DFT results

K2CdSnS4 in I-4, (100) surface, 10.9 Å film by vdW-DF2 (remark: doubtful: it includes the strain energy of another functional's geometry) => specific surface energy 0.30 J/m^2
Cs2PbCl2Br2 in I4/mmm by r2SCAN => calculated Eg 2.95 eV
tetragonal AgGaS2, bismuth dopant on a silver site, 25% Bi by r2SCAN+D3(BJ)-ATM (remark: doubtful: the moment doesn't fit the electron count, so bands are partly filled on this k-mesh) => cell spin magnetic moment 0.896 Bohr magnetons, highest spin moment of any atom 0.298 Bohr magnetons
Sc4Pd3Zn in P4/mmm, no. 123, neutral missing scandium atom (next to 8 Pd and 6 Sc), 32-atom cell by r2SCAN => mean outward displacement of first-shell atoms from the defect site 0.007 Å, greatest distance moved by any host atom 0.393 Å
Nb2Mn3Ir in P6_3/mmc, no. 194, neutral manganese-on-niobium antisite, 36-atom cell by r2SCAN+rVV10 (remark: doubtful: the moment doesn't fit the electron count, so bands are partly filled on this k-mesh) => cell spin magnetic moment 37.12 Bohr magnetons, highest spin moment of any atom 3.763 Bohr magnetons
zincblende ZnSe, tin dopant on a selenium site, 1 in 16 by r2SCAN+D3(BJ) => cell spin magnetic moment 2 Bohr magnetons, highest spin moment of any atom 0.393 Bohr magnetons
pyrochlore Y2Ir2O7, fluorine dopant on an oxygen site (next to 2 Ir), 1 in 28 by HSE06 => density of states within about 0.4 eV of the Fermi energy 0.274 states/eV per atom
RbTlZn2Sb2 in P-3m1, (11-20) surface, 9.0 Å film by r2SCAN => CBM depth below vacuum 3.01 eV
CaYNi2As2 in P-3m1, no. 164, zirconium dopant on a calcium site, 1 in 4 by HSE03 => density of states within about 0.4 eV of the Fermi energy 0.263 states/eV per atom
Ti8Ta2C5 in P-1, no. 2, neutral missing tantalum atom, 30-atom cell by vdW-DF2 => density of states within about 0.4 eV of the Fermi energy 0.670 states/eV per atom
YSc2N3 in P-3m1, no. 164, zirconium dopant on a scandium site, 1 in 8 by TPSS (remark: doubtful: it includes the strain energy of another functional's geometry) => substitutional energy -0.39 eV
BaWN3 in C2/m, no. 12, (0 1 0) surface plane, 3.9 Å film by r2SCAN+D3(BJ)+SOC => CBM depth below vacuum 1.77 eV
Co3Si in P6_3/mmc, no. 194, niobium dopant on a cobalt site, 1 in 18 by HSE06 => substitutional energy -0.65 eV
Ta2Nb2CN3 in Cm, no. 8, bismuth dopant on a niobium site (next to 2 C and 4 N), 25% Bi by PBEsol => density of states within about 0.4 eV of the Fermi energy 0.349 states/eV per atom
MnPt7Si2 in I4/mmm, no. 139, (1 0 0) surface plane, 3.9 Å film by r2SCAN (remark: not the ground state) => specific surface energy 1.91 J/m^2
B2 PdCu in Pm-3m, no. 221, platinum dopant on a copper site, 12.5% Pt by r2SCAN+SOC => density of states within about 0.4 eV of the Fermi energy 0.723 states/eV per atom